DFT results

When CrTm2S4 [Pca21] is calculated with DFT-r2SCAN, the conduction-band effective mass is 0.64 m₀.

We ran DFT-r2SCAN on Y4GeAs2S [P2/m] and found that its average QTAIM atomic volume of Y is 15.7 Å³, its average QTAIM atomic volume of Ge is 34.0 Å³, its average QTAIM atomic volume of As is 33.3 Å³ and its average QTAIM atomic volume of S is 29.5 Å³.

When Y6Au2Zn [Immm] is calculated with DFT-r2SCAN, the Y 4d PDOS at EF (states/eV/Y atom) is 0.96, the Au 5d PDOS at EF (states/eV/Au atom) is 0.064 and the Zn 3d PDOS at EF (states/eV/Zn atom) is 0.011.

We ran DFT-r2SCAN on Zr2Mg3 [R-3m] and found that its cell volume per atom is 22.4 Å^3/atom.

When Sr4NiO6 [R-3c] is calculated with r2SCAN+U, the hole eff. mass (ab plane) is 7.8 m₀ and the c-axis hole mass mh,c is 4.3 m₀.

When ZrCsBS4 [P21/m] is calculated with DFT-r2SCAN, the effective mass of holes in the b direction is 0.37 m₀ and the effective mass of holes in the a direction is 2.9 m₀.

When YBa2F8 [C2/m] is calculated with DFT-r2SCAN, the occupation n_5p per Ba atom is 5.9, the DOS-weighted average of E − EF over occupied Ba 5p states is -8.23 eV, the occupation n_4d per Y atom is 0.9, the DOS-weighted average of E − EF over occupied Y 4d states is -2.11 eV, the occupation n_2p per F atom is 5.6 and the DOS-weighted average of E − EF over occupied F 2p states is -1.33 eV.

When ZnCa2SbP [P21/m] is calculated with r2SCAN + spin-orbit coupling, the valence-band spin splitting is 0.00 meV, the valence-band spin-splitting coefficient α is 0.00 eV Å, the magnitude of the conduction-band spin splitting is 0.00 meV and the CB spin-splitting coefficient α is 0.00 eV Å.

We ran r2SCAN+U on FeKRb2F6 [Fm-3m] and found that its VB effective density of states at 300 K is 1.4e+21 per cm³, its splitting between the top valence band and the next same-spin band is 0.00 eV and its separation of the valence-band edges of the two spin channels is 1.02 eV.

When Al3RuLa2 [P63/mmc] is calculated with DFT-r2SCAN, the mean imaginary part of the interband dielectric function from 800 to 2500 nm is 35.

When Al2Fe6C [P4/mmm] is calculated with DFT-r2SCAN, the shortest Fe–C bond length is 1.92 Å, the dNN(Fe–Fe) is 2.48 Å and the shortest Fe–Al bond length is 2.59 Å.

When HgK4As2 [R-3m] is calculated with r2SCAN+rVV10, the average QTAIM atomic volume of K is 26.0 Å³, the average QTAIM atomic volume of Hg is 44.1 Å³ and the average QTAIM atomic volume of As is 53.3 Å³.

We ran DFT-r2SCAN on In3Zr [I4/mmm] and found that its ΔEf is -0.33 eV/atom.

We ran DFT-r2SCAN on PtNiSc2 [P4/mmm] and found that its average QTAIM atomic volume of Sc is 10.5 Å³, its average QTAIM atomic volume of Ni is 19.9 Å³ and its average QTAIM atomic volume of Pt is 26.2 Å³.

When GaZnAu3Ag [P21/m] is calculated with DFT-r2SCAN, the real part of the dielectric function at 633 nm is -20 and the imaginary dielectric function ε2(633 nm) is 17.

When Cu7Pd5 [C2/m] is calculated with DFT-r2SCAN, the cell volume per atom is 13.0 Å^3/atom.